compound & symmetry & case & method & result \\
\hline
strontium boride & #221 & keeping the LaB6 lattice & r2SCAN & shear modulus (Hill average) 126.3 GPa; Young's modulus (Hill average) 303.5 GPa; elastic constant C11 465.6 GPa; elastic constant C12 21.06 GPa; elastic constant C44 84.92 GPa; Poisson's ratio (Hill average) 0.201 \\
YLuF6 & #10 & - & PBEsol & shear modulus (Hill average) 44.56 GPa; Young's modulus (Hill average) 114.5 GPa; Poisson's ratio (Hill average) 0.284; longitudinal speed of sound in a polycrystal 5.146 km/s; transverse speed of sound in a polycrystal 2.824 km/s; elastic Debye temperature 388.5 K \\